Q: What does vdW-DF2 give for CuTi₄Zr in P4/mmm, no. 123?
A: The energy of formation is -0.03 eV per atom.

Q: What does optB88-vdW give for Cd₃S₂Te in C2, no. 5?
A: The energy of formation is -0.59 eV per atom.

Task: estimate the HSE06 result for BN₃Zr₄ in Pm3̄m, no. 221 (remark: doubtful: it includes the strain energy of another functional's geometry).
Answer: energy of formation -1.64 eV per atom

Task: estimate the TPSS result for Cl₂Cs₂I₂Pb in I4/mmm, no. 139 (remark: doubtful: it includes the strain energy of another functional's geometry).
Answer: energy of formation -1.51 eV per atom

Q: What does PBEsol give for TaZr3Ga2 in Fmm2?
A: The energy of formation is -0.44 eV per atom.

Q: What does SevenNet-0 (machine-learned potential) give for Ni₂TeY₂ in P6̄m2, no. 187?
A: The energy of formation is -0.82 eV per atom.

Q: What does MACE-MPA-0+D3(BJ) (machine-learned potential) give for lanthanum hafnium oxide in C2/m, no. 12?
A: The energy of formation is -3.67 eV per atom.

Task: estimate the r2SCAN+D3(BJ) result for S₃Se₃Sn₄Te₂ in P3m1, no. 156.
Answer: energy of formation -0.39 eV per atom